Computed values

Cu3TaSe2Te2 (space group Cmm2) was studied in PET-OMAD-S (machine-learned potential), where its formation energy equals -0.3 eV per atom.

CsBeP (space group P4/nmm) was studied in DD-r2SCANH, where its theoretical band gap equals 1.2 eV.

Within MS-PBEl, Ti2PtAu (space group P4/mmm) is found to have a formation energy of -0.7 eV per atom.

Within GGA-PBEsol, Ti3VC4 (space group Pm-3m) is found to have a volume of 10 Å³ per atom.

Within GGA-PBEsol, Cu2InGaO4 (space group Pnnm) is found to have a bulk modulus of 149 GPa.

zinc-blende InP (space group F-43m) (+5.4% shear strain between [001] and [110]) was studied in r²SCAN, where its lowest optical phonon at the zone centre (negative if imaginary) equals 289.8 cm⁻¹.

Within HSE, Ga5Sb3Te3 (space group Pmm2) (on the lattice of Al5Sb3Te3) is found to have a theoretical smallest direct gap of 0.741 eV.

Mg3CdHg2Te6 (space group C2/m) was studied in HSE, where its formation energy equals -0.5 eV per atom.

Within HSE, In2Al3PAs4 (space group I-4m2) is found to have a theoretical smallest direct gap of 1.807 eV.

Within mTASK, ErOF (space group R-3m) is found to have a net magnetic moment of 1.0 μB per atom.

Within GGA-PBEsol, Sn2Ge3C5Si2 (space group P1) is found to have a volume of 14 Å³ per atom.

Within GGA-PBEsol, BaSrSnS4 (space group Ama2) is found to have a formation energy of -1.5 eV per atom.